Simulation summary

r²SCAN+D3(BJ)-ATM predicts that GeBiTe$_{3}$ [R-3, no. 148] has an enthalpy of formation of -0.19 eV/atom.
SevenNet-0 (machine-learned potential) predicts that Ba2La2O2Se2S [C2/m] has a cell volume per atom of 27.7 Å3/atom.
PBEsol gives Rb$_{3}$TlCl$_{4}$ [I4/mmm, no. 139] a min. optical phonon freq. at Γ (imag. as negative) of 21.48 cm⁻¹, an ε$_{∞}$ (isotropic average) of 2.882, a long-wavelength refractive index n$_{∞}$ averaged over polarisation directions of 1.698 and an optical birefringence (extraordinary minus ordinary) of -0.029.
r²SCAN+D3(BJ) gives Ti$_{6}$Te$_{3}$Se [Amm2, no. 38] a cell volume per atom of 20.9 Å3/atom.
PBEsol gives Mg$_{3}$ZnO$_{4}$ [R-3m, no. 166] (uniaxial strain ε = +1.6% along [1-100]) (remark: without LO-TO splitting) an ω$_{max}$(Γ) of 642 cm⁻¹.
PBEsol gives Rb$_{2}$TiBr$_{4}$I$_{2}$ [C2/m, no. 12] a cell volume per atom of 34.3 Å3/atom.
PBEsol predicts that CaTlO$_{6}$I [P312, no. 149] has a calculated lowest direct band-gap energy E$_{dir}$ of 1.773 eV.
r2SCAN gives Ru$_{2}$Ga$_{2}$Ge [P-3m1, no. 164] a cell volume per atom of 15.5 Å3/atom.
optPBE-vdW gives Pt$_{3}$Al [Fm-3m, no. 225] a D(E) averaged from about 0.2 eV below to about 0.2 eV above E$_{F}$ of 0.588 states/eV per atom and a ⟨v$_{F}$⟩ of 4.274 10⁵ m/s.
PBEsol gives Ta$_{3}$TiV$_{2}$C$_{6}$ [P4mm, no. 99] a D(E) averaged from about 0.4 eV below to about 0.4 eV above E$_{F}$ of 0.435 states/eV per atom, a VRH shear modulus G of 226.2 GPa, a Hill Young's modulus E$_{H}$ of 549.1 GPa, an elastic constant C$_{11}$ of 613.8 GPa, an elastic constant C$_{12}$ of 228.0 GPa and an elastic constant C$_{13}$ of 116.4 GPa.
r²SCAN+SOC predicts that K$_{2}$AgSbO$_{4}$ [I-4, no. 82] (-1% equibiaxial strain in (001)) has a cell volume per atom of 18.1 Å3/atom.
LDA gives Al2SiTe [I-42d] (+2.25% shear strain between [001] and [100]) a strain energy per atom of 1.545 meV atom⁻¹ and a shear stress σ$_{s}$ of 0.860 GPa.
EAM (force field) gives ZrPtNi$_{4}$ [F-43m, no. 216] (under 5 GPa pressure) a min. optical phonon freq. at Γ (imag. as negative) of 100.9 cm⁻¹.
TASK gives LiIrSe2 [P-3m1] a m$_{h}$* (harmonic average over directions) of 0.682 m₀.
r2SCAN gives Ga$_{4}$NAs$_{3}$ [Pmm2, no. 25] (using the Ga$_{4}$NP$_{3}$ cell parameters) a calculated band-gap energy of 0.00 eV.
PBEsol predicts that Gd$_{4}$Pd$_{3}$PtBi$_{4}$ [P-43m, no. 215] has a calculated band-gap energy of 0.00 eV.
MACE-MPA-0 (machine-learned potential) gives Y$_{4}$S [R-3m, no. 166] an enthalpy of formation of -0.76 eV/atom.
SOGGA predicts that CuPdAs [F-43m, no. 216] has a bulk modulus B$_{0}$ of 141 GPa.
r2SCAN gives ScInN2 [C2/m] a shortest center-to-vertex distance in the N coordination polyhedron of 2.247 Å and a first-shell N bond distance (max.) of 2.347 Å.
EAM (force field) predicts that Ti$_{4}$TaCo$_{3}$ [P4/mmm, no. 123] (ε = +1.6% along [110], all other strain components zero) (remark: without LO-TO splitting) has an ω$_{max}$(Γ) of 266 cm⁻¹.
r2SCAN predicts that barium hexafluorotitanate [R-3m, no. 166] has a cell volume per atom of 14.3 Å3/atom.
PBEsol predicts that Hf2CuB2 [Cmmm] has a min. optical phonon freq. at Γ (imag. as negative) of 140.3 cm⁻¹, an electron-phonon coupling constant λ of 0.360 and an electron mean free path at 300 K of 7.986 nm.
PBEsol gives K$_{2}$LiOCl [P4/mmm, no. 123] a long-wavelength refractive index n$_{∞}$ averaged over polarisation directions of 1.679 and an optical birefringence (extraordinary minus ordinary) of -0.057.
MS2 predicts that Rh$_{7}$Pt [Fm-3m, no. 225] has an enthalpy of formation of -0.01 eV/atom.